r2SCAN+rVV10 gives C10H14B2Cl4MnN2O4 (P-1) a maximum spin moment within an atomic sphere of 4.42 μ_B. r2SCAN+U gives NiCo3F8 (P1) a maximum spin moment within an atomic sphere of 2.58 μ_B. r2SCAN+U predicts that monoclinic PuP₂IO₈ (C2/m) has a maximum spin moment within an atomic sphere of 3.55 μ_B. r2SCAN meta-GGA gives cubic MnRh₂Se₄ (Fd3̄m) a maximum spin moment within an atomic sphere of 4.13 μ_B. r2SCAN meta-GGA gives orthorhombic V₁₂NiPt₃ (Pmmm) a maximum spin moment within an atomic sphere of 0.66 μ_B. r2SCAN+U predicts that orthorhombic Ca₃MnO₄ (Pmmm) has a maximum spin moment within an atomic sphere of 4.33 μ_B. r2SCAN meta-GGA predicts that weberite-type Gd₃NbO₇ (Cmcm) has a maximum spin moment within an atomic sphere of 6.87 μ_B, an average spin splitting within 1 eV below the valence band maximum of 0.008 eV, an avg. spin splitting (CBM to CBM + 1 eV) of 0.002 eV and an energy difference E_non-AM − E_AM between the most stable non-altermagnetic and altermagnetic orders of 0.1 meV per magnetic atom. r2SCAN+rVV10 gives monoclinic ordered CoSe₀.₅S₀.₅ (P2) a maximum spin moment within an atomic sphere of 1.69 μ_B. r2SCAN+U predicts that MnNbVO6 (Cm) has a maximum spin moment within an atomic sphere of 4.13 μ_B. r2SCAN+U predicts that monoclinic CuV₂(NH₃)₂O₆ (P2/c) has a maximum spin moment within an atomic sphere of 0.69 μ_B, an average spin splitting within 1 eV below the valence band maximum of 0.029 eV and an avg. spin splitting (CBM to CBM + 1 eV) of 0.011 eV. r2SCAN+U gives orthorhombic Mn₂O(PO₄) (Pnma) a maximum spin moment within an atomic sphere of 4.06 μ_B and an energy difference E_non-AM − E_AM between the most stable non-altermagnetic and altermagnetic orders of -0.2 meV per magnetic atom. r2SCAN meta-GGA predicts that orthorhombic GaCrS₃ (Pnma) has a maximum spin moment within an atomic sphere of 2.78 μ_B, an average spin splitting within 1 eV below the valence band maximum of 0.011 eV, an avg. spin splitting (CBM to CBM + 1 eV) of 0.009 eV and an energy difference E_non-AM − E_AM between the most stable non-altermagnetic and altermagnetic orders of 2.8 meV per magnetic atom. r2SCAN meta-GGA gives monoclinic LiRu₃O₈ (P2₁/c) a maximum spin moment within an atomic sphere of 1.18 μ_B and an energy difference E_non-AM − E_AM between the most stable non-altermagnetic and altermagnetic orders of -80 meV per magnetic atom. r2SCAN+U gives Cs3Li2NpBr9 (P-3m1) a maximum spin moment within an atomic sphere of 2.98 μ_B. r2SCAN+U predicts that orthorhombic PbNi(SeO₃)₂ (Pnma) has a maximum spin moment within an atomic sphere of 1.71 μ_B, an average spin splitting within 1 eV below the valence band maximum of 0.011 eV, an avg. spin splitting (CBM to CBM + 1 eV) of 0.012 eV and an energy difference E_non-AM − E_AM between the most stable non-altermagnetic and altermagnetic orders of 0.6 meV per magnetic atom. r2SCAN+U+rVV10 gives rhombohedral K₂CaMnCl₆ (R3̄) a maximum spin moment within an atomic sphere of 4.49 μ_B. r2SCAN meta-GGA gives trigonal LiAgRuCl₆ (P3̄1c) a maximum spin moment within an atomic sphere of 1.27 μ_B. r2SCAN+rVV10 predicts that hexagonal V₃Se₄S₂ (P6̄m2) has a maximum spin moment within an atomic sphere of 1.01 μ_B. r2SCAN+rVV10 gives monoclinic CdIrBr₆ (C2/m) a maximum spin moment within an atomic sphere of 0.49 μ_B. r2SCAN meta-GGA gives monoclinic Mn₂Al₉ (P2₁/c) a maximum spin moment within an atomic sphere of 2.04 μ_B, an average spin splitting within 1 eV below the valence band maximum of 0.065 eV, an avg. spin splitting (CBM to CBM + 1 eV) of 0.075 eV, a max. current spin polarization P_max of 39 % and an energy difference E_non-AM − E_AM between the most stable non-altermagnetic and altermagnetic orders of 10 meV per magnetic atom. r2SCAN+U+rVV10 gives Rb2MnCl6 (Fm-3m) a maximum spin moment within an atomic sphere of 3.16 μ_B. r2SCAN meta-GGA gives orthorhombic CrPd₂ (Immm) a maximum spin moment within an atomic sphere of 3.31 μ_B. r2SCAN meta-GGA gives Mg2Co5GeB2 (P4/mbm) a maximum spin moment within an atomic sphere of 0.44 μ_B, an average spin splitting within 1 eV below the valence band maximum of 0.018 eV, an avg. spin splitting (CBM to CBM + 1 eV) of 0.038 eV, a max. current spin polarization P_max of 13 % and an energy difference E_non-AM − E_AM between the most stable non-altermagnetic and altermagnetic orders of 0.0 meV per magnetic atom. r2SCAN meta-GGA gives SrRhSbO6 (P312) a maximum spin moment within an atomic sphere of 0.91 μ_B. r2SCAN meta-GGA predicts that monoclinic LiAmSiO₄ (P2₁/c) has a maximum spin moment within an atomic sphere of 5.45 μ_B, an average spin splitting within 1 eV below the valence band maximum of 0.003 eV, an avg. spin splitting (CBM to CBM + 1 eV) of 0.004 eV and an energy difference E_non-AM − E_AM between the most stable non-altermagnetic and altermagnetic orders of 0.1 meV per magnetic atom. r2SCAN meta-GGA predicts that triclinic Gd₂ZnPo₂O₆(SO₄)₂ (P1̄) has a maximum spin moment within an atomic sphere of 6.85 μ_B. r2SCAN+U predicts that monoclinic Sr₂BiPuO₆ (C2/m) has a maximum spin moment within an atomic sphere of 2.84 μ_B. r2SCAN+U predicts that monoclinic Na₅Ni₂(CO₃)₂(PO₄)₂ (Pm) has a maximum spin moment within an atomic sphere of 1.71 μ_B. r2SCAN meta-GGA predicts that monoclinic V₆NS₂ (C2/m) has a maximum spin moment within an atomic sphere of 0.67 μ_B. r2SCAN meta-GGA predicts that tetragonal MgMnNi₂C (P4/mmm) has a maximum spin moment within an atomic sphere of 2.62 μ_B. r2SCAN+rVV10 gives orthorhombic Cs₂CoSe₂ (Ibam) a maximum spin moment within an atomic sphere of 2.31 μ_B. r2SCAN+U gives rhombohedral ordered Cs₂K₀.₅Li₀.₅FeF₆ (R3̄m) a maximum spin moment within an atomic sphere of 4.06 μ_B.